First-principles data

Within ωB97X-D3(BJ), the gas-phase reaction ZrF3I + HI → ZrF2I2 + HF is found to have a Zr-I bond length in the first product (bond formed by the reaction) of 2.66 angstrom, a Mayer bond index for the Zr-I bond formed in the first product of 1.14, a first product's Hirshfeld charge on zirconium of 0.70 e, a newly formed H–F bond distance in product 2 of 0.93 angstrom and a H–F Mayer bond order in the second product (new bond) of 0.97.